{"compound": "VIr5", "space_group": "Cmmm", "method": "rMS-RPBEl", "average DOS within approximately ±0.2 eV of the Fermi level [states/eV per atom]": 0.617}
{"compound": "orthorhombic ordered CoGa0.25Al0.75", "space_group": "Pmmm", "system": "point defect Vac_{Co}[0] (next to 4 Al and 4 Ga), 32-atom simulation cell, with respect to the elemental phases", "method": "DFT-HSE06", "remark": "doubtful: it includes the strain energy of another functional's geometry", "defect formation energy [eV]": 0.42}
{"compound": "cubic PuAl3", "space_group": "Pm-3m", "system": "point defect Al_{i}[0], Pu-rich environment, 32 atoms per supercell", "method": "DFT-PBEsol", "remark": "doubtful", "defect formation energy [eV]": 1.01}
{"compound": "rhombohedral BaVO3", "space_group": "R-3m", "method": "DFT-PBEsol", "theoretical electronic band gap [eV]": 0.00}
{"compound": "monoclinic ZnGa2Se3Te", "space_group": "C2", "method": "DFT-PBEsol", "directionally averaged hole effective mass (harmonic mean) [m₀]": 0.247}
{"compound": "tetragonal In3BiTe4", "space_group": "I4/mmm", "system": "(100) facet, 6.2 Å thin film", "method": "DFT-PBEsol", "remark": "doubtful", "vacuum work function [eV]": 4.21}
{"compound": "tetragonal Zr3GeO8", "space_group": "I-42m", "system": "point defect Ti_{Zr} (4-fold site), on 1 of 6 sublattice sites", "method": "DFT-HSE06", "remark": "doubtful: it includes the strain energy of another functional's geometry", "substitutional energy [eV]": 1.47}
{"compound": "cubic LaPt", "space_group": "Fm-3m", "system": "(110) facet, 16.8 Å thin film", "method": "r2SCAN+SOC", "average DOS within approximately ±0.2 eV of the Fermi level [states/eV per atom]": 0.586}